## adsorbed CH2CHCCH on Al-terminated Ni2Al3(10-11)
detailed balance with unit sticking on rev-vdW-DF2 results
remark: this method missed its lab check on binding energies
log10 of the desorption rate constant in s⁻¹ (200 °C): -19.1
log10 of the desorption rate constant in s⁻¹ (300 °C): -12.4
log10 of the desorption rate constant in s⁻¹ (400 °C): -7.7

## CH3NH2 adsorbed on Al-terminated NiAl(100)
detailed balance with unit sticking on r²SCAN+rVV10//rev-vdW-DF2 results
remark: the same calculation in rev-vdW-DF2 missed its lab check on binding energies
log10 of the desorption rate constant in s⁻¹ (200 °C): 0.6
log10 of the desorption rate constant in s⁻¹ (300 °C): 3.4
log10 of the desorption rate constant in s⁻¹ (400 °C): 5.3

## NH3/Rh(100)
detailed balance with unit sticking on rev-vdW-DF2 results
remark: this method missed its lab check on binding energies
log10 of the desorption rate constant in s⁻¹ (200 °C): 3.5
log10 of the desorption rate constant in s⁻¹ (300 °C): 5.5
log10 of the desorption rate constant in s⁻¹ (400 °C): 6.8